Computed values

[r²SCAN molecular dynamics] HCl-dosed clean amorphous HfO2, 10.0 HCl/nm², recoil ejection of HCl from the surface, kick along the outward normal to the group HCl as a whole, which has no covalent bonds to the surface and whose Cl lies 1.31 Å below the highest atom, 1.19 nm² cell at 0 K, one trajectory after a recoil of 0.4014 eV (remark: may be off, as the trajectory didn't conserve energy well; a learned potential made the glass): increase in potential energy at t = 355.3 fs = 0.28 eV, increase in potential energy at t = 434.8 fs = 0.28 eV